First-principles data

rhombohedral W4C3(11-20) surface (space group R-3m), 7.5 Å film by DFT (PBEsol) → density of states within about 0.2 eV of the Fermi level 0.514 states/eV per atom
WC-type molybdenum monocarbide, P atom occupying a C lattice site, 1 in 18 by DFT (r2SCAN) → substitution energy 0.5 eV
hexagonal ZrAuGa(11-20) surface (space group P-6m2), 6.5 Å film by DFT (PBEsol) → work function 4.5 eV
La2BiS (space group R-3m) by PET-OMat-S (machine-learned potential) → elastic constant C44 47.61 GPa, Poisson's ratio (Hill average) 0.278, longitudinal speed of sound in a polycrystal 3.816 km/s, transverse speed of sound in a polycrystal 2.117 km/s, elastic Debye temperature 223.9 K
cubic LiNa2F4 (space group Fd-3m), In atom occupying a Na lattice site, 25% In by DFT (r2SCAN) → lattice constant a 8.896 Å, mean distance from the doped site to its 6 nearest neighbours 2.094 Å, change in volume per atom 0.132 %
WCr2 (space group P63/mmc), (10-10) surface, 8.2 Å film by hybrid DFT (HSE06) → computed band gap 0.0 eV
rhombohedral TiNbC (space group R3m) by optPBE-vdW (remark: doubtful: it includes the strain energy of another functional's geometry) → formation energy -0.6 eV per atom
triclinic Pd6Bi5AsSb2 (space group P1), far pair by DFT (r2SCAN) (remark: doubtful: it includes the strain energy of another functional's geometry) → interaction energy of the pair (negative for attraction) -0.201 eV
Ru4RhAl5, (110) film, about 9 Å thick ({310} on the underlying cubic axes), with In for the outermost Al by rev-vdW-DF2 → density of states within about 0.2 eV of the Fermi level 0.863 states/eV per atom
cubic TiVRuSn (space group F-43m) by vdW-DF-cx → net magnetic moment 0.7 μB per atom
orthorhombic Mg5Rh6Sn(010) surface (space group Cmmm), 13.1 Å film by vdW-DF-cx → work function 4.4 eV
orthorhombic Mg4La2NiAu (space group Amm2) by DFT (r2SCAN) → formation energy -0.4 eV per atom
Cd2HgZn2S5 (space group Cm), (010) surface, 6.0 Å film by DFT (PBEsol) → surface energy 0.4 J/m²
tetragonal Ga3S4 (space group I41/amd) by DFT (PBEsol) → density of states within about 0.4 eV of the Fermi level 0.263 states/eV per atom
hexagonal Ru2CoCu (space group P-6m2) by DFT (PBEsol) → longitudinal speed of sound in a polycrystal 6.060 km/s, transverse speed of sound in a polycrystal 3.131 km/s, elastic Debye temperature 452.6 K
tetragonal PdAuIn4(101) surface (space group P4/mmm), 14.9 Å film by hybrid DFT (HSE06) (remark: doubtful: it includes the strain energy of another functional's geometry) → surface energy 0.8 J/m²